First-principles data

HSE gives the GeInO3(10-10) surface (P-31m) (film 4.6 angstroms in thickness) a calculated smallest direct gap of 2.314 eV.
GGA-PBEsol gives the HLaO(110) surface (F-43m) (film 9.9 angstroms in thickness) a calculated smallest direct gap of 3.109 eV.
HISS predicts that PbS2Sn (P-3m1) has a calculated smallest direct gap of 0.312 eV.
HSEsol gives a (110) surface slab of CuLa3O6 (roughly 10 angstroms thick, using the ordered phase's crystallographic axes, outermost oxygen atoms replaced by selenium) a calculated smallest direct gap of 1.183 eV.
HSE12 gives the CdHgTe4Zn2(010) surface (Cm) (film 11.1 angstroms in thickness) a calculated smallest direct gap of 2.287 eV.
r²SCAN gives the AsCdSbSn(010) surface (Cc) (film 17.9 angstroms in thickness) a calculated smallest direct gap of 0.570 eV.
HISS predicts that the (100) surface of CsLiI2 (P4/nmm) (11.0 Å film) has a calculated smallest direct gap of 5.227 eV.
HSE12 predicts that the Br6CsSbSr(11-20) surface (P312) (film 11.4 angstroms in thickness) (remark: doubtful: the cells may differ in a second way, such as a distortion that only some of them made, so their differences needn't come from the stated change) has a calculated smallest direct gap of 3.665 eV.
GGA-PBEsol gives the (11-20) surface of InScO3 (R3m) (6.8 Å film) a calculated smallest direct gap of 2.526 eV.
GGA-PBEsol predicts that the BiIn2P(110) surface (I-42d) (film 8.9 angstroms in thickness) has a calculated smallest direct gap of 0.725 eV.
HISS predicts that the (11-20) surface of CaHfO3 (R-3) (5.5 Å film) has a calculated smallest direct gap of 5.839 eV.
HSEsol gives CaF12Sb2 (C2) a calculated smallest direct gap of 7.274 eV.
r²SCAN gives the Cd2Pb2Se5Sn(11-20) surface (R-3m) (film 6.3 angstroms in thickness) (remark: doubtful: the gap is so narrow that the bands may be crossed or inverted) a calculated smallest direct gap of 0.072 eV.
PBEsol+D3(BJ) gives Cu2S2SeSi (Imm2) a calculated smallest direct gap of 0.369 eV.
GGA-PBEsol gives the Nb2Te3(010) surface (P2_1/m) (film 5.4 angstroms in thickness) a calculated smallest direct gap of 0.384 eV.
HSE predicts that the AuLaS2(001) surface (Pmma) (film 17.3 angstroms in thickness) has a calculated smallest direct gap of 1.268 eV.